Computed values

Q: What does DFT-r2SCAN give for CsAs$_{4}$N$_{3}$O$_{6}$ in P6/mmm?
A: The volume is 18 Å³/atom.

Task: estimate the DFT-r2SCAN result for A15 RhNb$_{3}$.
Answer: Poisson's ratio (Hill average) 0.309, longitudinal speed of sound in a polycrystal 6.040 km/s, transverse speed of sound in a polycrystal 3.173 km/s and elastic Debye temperature 410.6 K

Task: estimate the mBJ result for Sn$_{5}$S$_{2}$SeTe$_{2}$ in C2/m (with the lattice vectors of Pb$_{5}$S$_{2}$SeTe$_{2}$).
Answer: calculated band gap 0.4 eV

Q: What does DFT-PBEsol give for CoRuTa$_{2}$ in P4/mmm?
A: The formation energy is -0.2 eV/atom.